Calculated properties

r2SCAN on HSE06 geometries gives a Zr-for-Al substitution in alpha-Al2O3 (q = -1, S = 1, approximate C3 symmetry) a spin population summed over all Al atoms of 0.10 electrons, a spin population summed over all O atoms of 0.58 electrons and a spin population summed over all Zr atoms of 1.32 electrons.
rev-vdW-DF2//r2SCAN+rVV10 predicts that the reaction Ge2H6(g) → GeH3* + GeH3* (dissociative adsorption) at the two atoms of one dimer (bare Ge and bare Ge) on otherwise H-covered Si(001) with a (2×1) reconstruction (slab model with a 2.36 nm² lateral cell) (remark: r2SCAN+rVV10 missed its lab check on barriers) has an activation barrier relative to the adsorbed state of 0.54 eV, an ETS − E(separated reactants) of 0.07 eV, a reverse activation barrier Ea(rev) of 2.03 eV and a ΔE‡_overall, largest rise from any state to a subsequent one of 0.54 eV.
PBE0-D3(BJ)//ωB97X-D3(BJ) gives the gas-phase dissociative electron attachment e⁻ + GeCl3(OtBu) → GeCl3 + OtBu⁻ (remark: not checked against measurements) a thermochemical threshold Eth(0 K) of 1.83 eV.
HSE06 on r2SCAN geometries gives a Ga atom (bonded to 5 O; 3.75 Å from the defect) at an O vacancy (charge +2; the missing O was bonded to 1 In and 3 Ga; nearest metals In at 2.0 Å, Ga at 2.2 Å, Ga at 2.4 Å, Ga at 2.8 Å and Ga at 3.3 Å) in amorphous In-Ga oxide (In:Ga = 1:5) (remark: such values missed their lab check; a learned potential made the glass; includes a lasting rearrangement of the glass) a C_Q (e²qQ/h) of ⁷¹Ga of -22.4 MHz.
ωB97M-V//ωB97X-D3(BJ) predicts that gaseous Ru(EtCp)Et (name: ethyl(ethylcyclopentadienyl)ruthenium) has a Ru 4d weight in the hole orbital created by vertical ionization of 72 %, a C 2p weight in the hole orbital created by vertical ionization of 24 % and an rms radius of the hole orbital for vertical ionization of 1.5 Å.
harmonic transition-state theory on optB88-vdW//rev-vdW-DF2 predicts that the reaction Si(CH3)3(N(C(CH3)(NCH(CH3)2))(CH(CH3)2))* → iPr-amd* + Si(CH3)3* on Co(0001) (iPr-amd: N,N'-diisopropylacetamidinate) (remark: the same calculation in rev-vdW-DF2 missed its lab check on barriers) has a log10 of the forward rate constant in s⁻¹ at 200 °C of -6.1, a log10 of the forward rate constant in s⁻¹ at 300 °C of -3.1, a log10 of the forward rate constant in s⁻¹ at 400 °C of -1.1, a base-10 logarithm of the per-site reverse rate constant in s⁻¹ at 300 °C and unit coverages of -11.2 and a log10 of the reaction probability per gas-surface collision at 300 °C of -11.1.
B2GP-PLYP-D3(BJ)//ωB97X-D3(BJ) predicts that the gas-phase dissociative electron attachment e⁻ + AlMeI → AlMe + I⁻ (remark: not checked against measurements) has a thermochemical threshold Eth(0 K) of -0.69 eV.
rev-vdW-DF2//r2SCAN+rVV10 predicts that the reaction [C2H3O2]* + AlMe3 → Me* + [C2H3O2]AlMe2 (AlMe3 = trimethylaluminium) at a full inhibitor layer of acetic acid (bound by AcOH + OH* → C2H3O2* + H2O; 3.4 per nm²) on amorphous SiO2 film surface with an areal OH density of 4.1/nm² (1.45 nm² of surface per supercell) (remark: not checked against measurements; from a constrained structure, not a true saddle; one patch of a glass that a learned potential made; the slab has a lower form) has an energy of the transition state with respect to the separated reactants of 0.09 eV and an activation energy from the adsorbed state of 1.16 eV.
r2SCAN+rVV10 on rev-vdW-DF2 geometries gives an ordered monolayer of the silanetriol C2H8O3Si (O-H* + R-Si(OH)3 → O-Si(OH)2R* + H2O, R = ethyl) on β-Si3N4(0001) substrate with 6.0 OH sites/nm² and 6.0 NH sites/nm² (areal density 4 nm⁻², 2-molecule supercell) (remark: not checked against measurements; the silanes aren't cross-linked) a grafting energy per molecule from the vapour onto the ungrafted surface (favourable when negative) of -0.71 eV.
hybrid DFT (HSE06) predicts that a Cl-for-O substitution in monoclinic ZrO2 (P21/c, #14) (charge 0, spin 1/2, on the O site with 3 Zr at a mean 2.09 Å, about C1 symmetry, nucleus: Zr with 6 O at 2.10 to 2.27 Å and 1 Cl at 2.44 Å, with the most spin) (remark: hardly checked against measurements for such a metal; much of the isotropic part may be the PAW potential's error; the isotropic part is numerically unsure by about 3 MHz; the orbital term is left out, and may be large; the isotropic part lacks core polarization) has a ⁹¹Zr principal hyperfine coupling constant of smallest magnitude of 38.9 MHz, a ⁹¹Zr hyperfine interaction tensor eigenvalue of second-largest magnitude of 60.4 MHz and a largest-magnitude principal value of the ⁹¹Zr hyperfine tensor of 80.8 MHz.
r2SCAN ΔSCF on r2SCAN+rVV10 geometries predicts that a surface O atom (bonded to Zn, and to Si of the adsorbate; accepting an H bond from O; 0.7 Å above the adsorbate-free surface's top heavy atom) beside reacted SiMe3Cl (split into C3H9Si (on O) and Cl (on Zn)) on hydroxyl-terminated wurtzite ZnO(0001) with bridging OH at a surface density of 5.6 nm⁻² (coverage 0.92 × 10¹⁴ cm⁻²) (remark: its lab check passed, but had no case like this; the slab has an unscreened polarization field; other products may be lower) has an O 1s XPS shift due to final-state effects, measured from the substrate's own peak of 0.89 eV.
r2SCAN+rVV10 on rescaled r2SCAN geometries predicts that diffusion of interstitial N in TiSi2 (Fddd, #70) (lattice parameters ordered a < b < c) (remark: not checked against measurements) has a diffusion barrier in the (001) plane without zero-point correction of 1.01 eV and a diffusion barrier in the (001) plane with r2SCAN zero-point correction of 0.97 eV.
r2SCAN + Landauer transport predicts that θ-CuAl2 (101)[010] STGB containing Ta substituted for Cu (1.08 at/nm² of solute) (remark: this method missed its lab check on pure metals' clean boundaries; a lower structure of the clean boundary exists; may not be converged) has a solute contribution to the specific grain boundary resistance of 0.237 fΩ m², a RA of 0.906 fΩ m², a mean electron reflection probability of 47.0 % and an area-normalised Landauer conductance, G/A of 0.5185 ×10¹⁵ S/m².
RPBE//r2SCAN+rVV10 gives the reaction La* + F* + HNMe2(g) → La(NMe2)* + HF(g) at a top La atom (originally bonded to 9 F) on LaF3(0001) (1.33 nm² cell) (remark: not checked against measurements) a ligand uptake energy (negative = exothermic) of 2.24 eV.
DFT (r2SCAN) predicts that brittle cleavage on a (111) plane containing an interstitial nitrogen layer in Rh (Fm-3m, #225) (4.0 N atoms/nm² (1 per 4 primitive surface cells), charge-neutral supercell, cleaved between atomic layers 2.19 Å apart) has an unrelaxed W_sep at large separation of 3.431 J/m^2.
ωB97M-V/SMD//B3LYP-D4 predicts that the solution-phase reaction HF + Hf(OH)3(NH2) → NH3 + HfF(OH)3 (solvent: water) (pure water as a continuum only, non-dissociated solutes at 1 mol/L) (remark: checked against only a few measurements; the continuum hydrates HF too weakly) has a ΔrG(25 °C) of -135.7 kJ mol⁻¹ and an electronic energy difference ΔEel (products minus reactants) of -121.4 kJ mol⁻¹.
r2SCAN+rVV10//rev-vdW-DF2 gives the elementary step cyclo[CH(SiH)CHCHCHCH]_ads → Cp_ads + SiH_ads at the silicon-terminated CoSi2(111) surface (remark: not checked against measurements) a surface reaction energy ΔE, each adsorbate in its own cell of -0.38 eV.
hybrid DFT (HSE06) predicts that a Ga-for-Ti substitution in rutile TiO2 (charge 0, spin 1/2, about C1 symmetry, nucleus: O with 1 Ga at 2.04 Å and 2 Ti at 2.14 Å, with the most spin) has a principal component of A(¹⁷O) with the smallest absolute value of 78.3 MHz, an intermediate-magnitude principal value of the ¹⁷O hyperfine tensor of 79.2 MHz, a ¹⁷O HFC principal value Aii (greatest in magnitude) of -315 MHz and a core-polarization contribution to the ¹⁷O isotropic hyperfine coupling constant of 113 MHz.
r2SCAN on r2SCAN+rVV10 geometries predicts that a Br atom (bonded to Al, and to 3 Cu of the surface) of intact adsorbed AlBr3 on bare Cu(111) (coverage 1.14 per nm²) has a net Bader charge of the bromine atom in the ground state of -0.60 e, a Br Bader charge (core-hole state, incl. hole charge) of -0.06 e and an adsorbate Bader electron gain in the core-hole state (overstates charge transfer) of 0.60.
RPBE ΔSCF on r2SCAN+rVV10 geometries predicts that a C atom (bonded to H, C and 2 Co) of intact adsorbed dicobalt hexacarbonyl tert-butylacetylene on pristine RuAl(110) (coverage 1.00 × 10¹⁴ cm⁻²) (remark: its lab check passed, but had no case like this; at best metastable, as a reacted form is lower) has a C 1s BE (vs. EF, one-point calibration to experiment) of 283.52 eV.
PBE0-D3(BJ)//ωB97X-D3(BJ) gives the gas-phase dissociative ionization e⁻ + GaCl(NMe2)2 → Ga(NMe2)2 + Cl⁺ + 2 e⁻ (remark: not checked against measurements) a thermochemical threshold Eth(0 K) of 17.46 eV.
PBE0-D3(BJ) predicts that gaseous MoCpEt(CO)3 has a shortest Mo-C distance, centre to ligand of 1.968 Å, a max. Mo-C bond length (central atom to ligand) of 2.377 Å, an IAO atomic charge at the Mo center of 0.58 e and a QTAIM atomic charge q(Mo) at the central atom of 1.38 e.
DFT (r2SCAN) gives a Zn atom (bonded to 4 O and 1 H; to 4 O without the defect; 1.83 Å from the defect) at an O vacancy holding two H (charge 0; as two H on metals; the missing O was bonded to 4 In; nearest metals In at 2.1 Å, In at 2.3 Å, In at 2.3 Å, In at 2.5 Å and Zn at 3.5 Å) in reduced-density amorphous InGaZnO4 (ρ = 5.53 g cm⁻³) (remark: such values missed their lab check; a learned potential made the glass; the structure isn't a minimum in HSE06) a nuclear quadrupole coupling constant C_Q of ⁶⁷Zn of 23.8 MHz and an asymmetry parameter η of the electric field gradient tensor of 0.55.
hybrid DFT (HSE06) predicts that N-doped amorphous In-Zn-O (one N_O, In:Zn = 1:2) (at an O position whose bonds to Zn were 1.88, 1.92, 1.94 and 2.12 Å long before the defect was created) (remark: a learned potential made the glass; not checked against measurements, and a related check on crystals missed; the RPA puts such levels lower in energy; one site in one model) has a (+/−) thermodynamic transition level below the conduction band edge of 0.40 eV.
B2GP-PLYP-D3(BJ)//ωB97X-D3(BJ) gives neutral loss of H2O on electron ionization of gaseous Fe(CO)4(OH2) (products: Fe(CO)4⁺ + H2O + 2 e⁻) (remark: not checked against measurements; the double hybrid and the other functionals disagree; a ground state's spin is unsure) a thermochemical threshold Eth(0 K) of 9.09 eV.
LC-ωPBE-D3(BJ)/SMD//B3LYP-D4 predicts that the aqueous oxidation of the Si-As bond of Si(OH)3-AsH2 (a cluster model of arsenic-doped silicon) by H2O2 (1 M etchant, +3 explicit H2O, multi-step oxidation) (remark: this method missed its lab check) has a Gibbs energy of activation at 25 °C taken as the largest increase from the reactants or any preceding minimum of 110.3 kJ mol⁻¹ and a log10 of the reaction rate per bond in 1/s from the Eyring equation at 25 °C with 1 M etchant of -6.5.
scalar-relativistic ωB97M-V gives the cobalt–platinum neutral-atom pair in isolation (pair energy minus the sum of the isolated-atom energies, lowest state found) (remark: not checked against measurements) an interatomic potential energy U(r) at r = 0.35 Å of 7505.8 eV, an interatomic potential energy U(r) at r = 0.4 Å of 5077.8 eV, an interatomic potential energy U(r) at r = 0.45 Å of 3559.2 eV, an interatomic potential energy U(r) at r = 0.5 Å of 2561.9 eV, an interatomic potential energy U(r) at r = 0.6 Å of 1370.3 eV and an interatomic potential energy U(r) at r = 0.7 Å of 744.0 eV.
r2SCAN-D4//ωB97X-D3(BJ) predicts that the gas-phase ion-pair formation e⁻ + Ir(CO)(PMe3) → Ir(CO)⁻ + PMe3⁺ + e⁻ (remark: not checked against measurements; includes a large, rough spin-orbit shift) has a thermochemical threshold Eth(0 K) of 8.65 eV.
DFT (r2SCAN) predicts that a Ga atom (bonded to 4 O; 3.03 Å from the defect) at an O vacancy holding one H (charge -1; as H on metal; the missing O was bonded to 2 In and 1 Ga; nearest metals Ga at 1.8 Å, In at 1.8 Å, In at 2.0 Å, Ga at 3.2 Å and Ga at 3.2 Å) in amorphous In-Ga-Zn oxide (In:Ga:Zn = 1:3:2) (remark: such values missed their lab check; a learned potential made the glass; it may ionize in a larger cell; metals trap two of the electrons, and in HSE06 such forms are almost never as stable as charge +1) has a C_Q (e²qQ/h) of ⁷¹Ga of 12.6 MHz and an asymmetry parameter η of the electric field gradient tensor of 0.79.
RPBE//rev-vdW-DF2 gives bond scission in CH3N* yielding CH3* + N* on hexagonal MoSi2(10-11) terminated by Si atoms (remark: not checked against measurements) a surface reaction energy ΔE, each adsorbate in its own cell of 0.06 eV.
PBE0-D3(BJ)//ωB97X-D3(BJ) gives the gas-phase oxidative addition Ir(acac)(cod) + HI → IrH(acac)(cod)I (acac: acetylacetonate, cod: 1,5-cyclooctadiene) (remark: the same calculation in ωB97M-V missed its lab check on activation energies) an enthalpy of activation at 298 K (singlet pathway, from separated reactants) of -30.4 kJ mol⁻¹.
r2SCAN+rVV10 gives the reaction HCl(g) → Cl(surface) + 1/2 H2(g) on Cl-adsorbed NiAl(110) (θ = 17.3 Cl/nm², initially adsorbate-free surface) (periodic surface cell, 0.92 nm² in area) (remark: this method missed its lab check; a rebuilt layer, which a real surface needn't reach) an avg. reaction energy, zero to current coverage of -1.03 eV.